Crystal; Symmetry; System; Functional; Remark; Result
GeSi5; Pm; As substituting for Ge, 1 in 8; DFT (PBEsol); -; "theoretical largest spacing between adjacent energy levels near the Fermi level 0.233 eV; theoretical energy of the lowest unoccupied state relative to the highest occupied state 0.000 eV"
ScInN2; Pmmm, no. 47; neutral In vacancy (site 1 of 2), 24-atom supercell; r2SCAN-L; doubtful: the moment doesn't fit the electron count, so bands are partly filled on this k-mesh; "theoretical largest spacing between adjacent energy levels near the Fermi level 1.307 eV; theoretical energy of the lowest unoccupied state relative to the highest occupied state 0.000 eV"
Sc4InAl2N7; R-3m; Zn substituting for Al, 16.7% Zn; r2SCAN+D3(BJ); -; "theoretical largest spacing between adjacent energy levels near the Fermi level 1.248 eV; theoretical energy of the lowest unoccupied state relative to the highest occupied state 0.000 eV"
GeSi6; I4_1/amd, no. 141; -; DFT-LDA; -; "theoretical largest spacing between adjacent energy levels near the Fermi level 0.396 eV; theoretical energy of the lowest unoccupied state relative to the highest occupied state 0.396 eV"
YGaAl6N8; P-42m, no. 111; -; hybrid DFT (HSE06); -; "theoretical largest spacing between adjacent energy levels near the Fermi level 3.929 eV; theoretical energy of the lowest unoccupied state relative to the highest occupied state 3.929 eV"
MgZnSn3O8; Cm, no. 8; -; PBE0; -; "theoretical largest spacing between adjacent energy levels near the Fermi level 4.486 eV; theoretical energy of the lowest unoccupied state relative to the highest occupied state 4.486 eV"
HfTiSnS6; P3m1, no. 156; Zr-for-Hf substitution, substituted fraction x = 1/4; HSE12s; doubtful: the cells may differ in a second way, such as a distortion that only some of them made, so their differences needn't come from the stated change; "theoretical largest spacing between adjacent energy levels near the Fermi level 1.385 eV; theoretical energy of the lowest unoccupied state relative to the highest occupied state 1.385 eV"
Ti2MnF9; P-3m1, no. 164; Zr-for-Ti substitution, doped with 16.7% zirconium; r2SCANh; -; "theoretical largest spacing between adjacent energy levels near the Fermi level 1.471 eV; theoretical energy of the lowest unoccupied state relative to the highest occupied state 0.372 eV; net magnetic moment of the simulation cell (spin only) 18 Bohr magnetons; highest spin magnetic moment among all atomic sites 4.393 Bohr magnetons"